| Formula | Symmetry | Theory | Density of states within about 0.2 eV of the Fermi energy [states/eV per atom] | G_Hill [GPa] | Hill-averaged Young's modulus [GPa] | Single-crystal elastic constant C11 [GPa] | Single-crystal elastic constant C12 [GPa] | Single-crystal elastic constant C13 [GPa] |
|---|---|---|---|---|---|---|---|---|
| Bi2ZnHf6 | P-62m | HSE06 | 0.344 | 63.04 | 159.8 | 206.9 | 82.65 | 77.70 |